Computed values

We ran transition-state theory on r2SCAN+rVV10 on H2 adsorbed on TiN(111) whose next N layer is entirely O, with one O in three carrying H, and with the surface product of O-H* + MoF6 → O-MoF5* + HF (0.93 nm² cell) (remark: not checked against measurements) and found that its Arrhenius E_des for intact molecular desorption at 250 °C is 0.01 eV, its log10 of the desorption prefactor of the molecularly adsorbed species in s⁻¹ at 250 °C is 12.5, its log10[k_des,mol (s⁻¹)] at 150 °C is 12.3, its log10[k_des,mol (s⁻¹)] at 250 °C is 12.4, its log10[k_des,mol (s⁻¹)] at 350 °C is 12.4 and its log10[k_des,mol (s⁻¹)] at 450 °C is 12.4. We ran optB88-vdW//r2SCAN+rVV10 on the reaction Al(iBu)3 → C12H26Al* + H* (by C-H scission; Al(iBu)3 = triisobutylaluminium) at a full inhibitor layer of butanethiol (bound by BuSH → C4H9S* + ½ H2; 6.1 per nm²), less one molecule per cell, on W (110), bare (1.48 nm² cell) (remark: not checked against measurements; the reference layer relaxed to a lower form) and found that its E(adsorbed products) − E(separated reactants) is -0.09 eV. We ran transition-state theory on optB88-vdW//r2SCAN+rVV10 on the reaction [C6H6N]* + MoCl5 → Cl* + [C6H6N]MoCl4 at a full inhibitor layer of aniline (bound by aniline + OH* → C6H6N* + H2O; 4.6 per nm²) on surface-hydroxylated (-111)-oriented monoclinic HfO2 carrying 2.3 terminally bound and 2.3 bridged OH per nm² (1.31 nm² cell, gas at 10 Pa) (remark: not checked against measurements; a higher saddle may lie on the way; an unconfirmed saddle; with estimated vibrations) and found that its Arrhenius activation energy at 400 °C, relative to the adsorbed state is 3.39 eV, its log10 of the first-order rate constant for reaction of the adsorbed species, in s⁻¹, at 400 °C is -13.4, its base-10 logarithm of the reverse rate coefficient in s⁻¹ at 400 °C is -17.7 and its log10 of the reactive sticking probability at 400 °C is -25.4. We ran transition-state theory on optB88-vdW//r2SCAN+rVV10 on the reaction [C5H6O2]H* + Ru(acac)2(CO)2 → [C5H6O2]Ru(acac)(CO)2* + Hacac (Ru(acac)2(CO)2 = bis(acetylacetonato)dicarbonylruthenium) at a full inhibitor layer of acetylacetone (enol) (bound by Hacac → C5H7O2* + ½ H2; 2.5 per nm²) on bare Ru(0001) (1.57 nm² cell, gas at 10 Pa) (remark: not checked against measurements; an unconfirmed saddle; the separated products may be too high; with estimated vibrations) and found that its log10 of the net rate per site in s⁻¹ at 150 °C, ignoring competing reactions is -15.3, its log10 of the net rate per site in s⁻¹ at 250 °C, ignoring competing reactions is -13.0 and its log10 of the net rate per site in s⁻¹ at 350 °C, ignoring competing reactions is -11.5. We ran transition-state theory on optB88-vdW//r2SCAN+rVV10 on the reaction Si(NCO)4 → Si(NCO)3* + NCO* at a full inhibitor layer of aniline (bound by aniline → C6H6N* + ½ H2; 5.4 per nm²), less one molecule per cell, on Cu (111), bare (1.48 nm² cell, gas at 10 Pa) (remark: not checked against measurements; a higher saddle may lie on the way; a surface atom is drawn up, over an unknown barrier; an unconfirmed saddle; with estimated vibrations) and found that its log10 of the first-order rate constant for reaction of the adsorbed species, in s⁻¹, at 250 °C is -12.9. When the reaction O-H* + Ru(EtCp)2 → O-Ru(EtCp)* + EtCpH (Ru(EtCp)2 = bis(ethylcyclopentadienyl)ruthenium) at a full inhibitor layer of (dimethylamino)dimethyl(octyl)silane (bound by SiMe2(nOct)(NMe2) + H* → SiC10H23* + C2H7N; 2.8 per nm²) on amorphous SiO2 with 4.1 OH/nm² (1.45 nm² cell, gas at 10 Pa) is calculated with transition-state theory on optB88-vdW//r2SCAN+rVV10 (remark: not checked against measurements; from a constrained structure, not a true saddle; one patch of a glass that a learned potential made; the final products' energy is unknown; the slab has a lower form; with estimated vibrations), the log10 of the net rate per site in s⁻¹ at 150 °C, ignoring competing reactions is -82.3, the log10 of the net rate per site in s⁻¹ at 250 °C, ignoring competing reactions is -65.9 and the log10 of the net rate per site in s⁻¹ at 350 °C, ignoring competing reactions is -55.8.